Calculated properties

Formula & System & Functional & Remark & Ea for permeation (highest transition state on the easiest route through the glass vs. the free gas) [eV] & Diffusion activation energy ED (maximum along the most favourable pathway through the glass, measured from the most stable site) [eV] & Zero-point contribution to the permeation barrier [eV] \\
\hline
a-Y2Si2O7 & one triplet O2 molecule, at one cell's bottleneck, in a ring of 2 Y, 4 Si and 6 O atoms, centred 1.34 Å from the nearest atom of the undisturbed glass, closest contact O to O 2.39 Å & r²SCAN+rVV10 & not checked against measurements; a learned potential made the glass; bonds of the glass change; the search can miss sites where the gas takes an electron or reacts; a lower path may be missing & 2.35 & 2.22 & 0.05 \\
amorphous GeSe2 & one Xe atom, at one cell's bottleneck, in a ring of 10 Ge and 10 Se atoms, centred 2.48 Å from the nearest atom of the undisturbed glass, closest contact Xe to Se 3.20 Å & r²SCAN+rVV10 & not checked against measurements; a learned potential made the glass; the top is approximate, as no saddle converged & 0.89 & 1.06 & 0.01 \\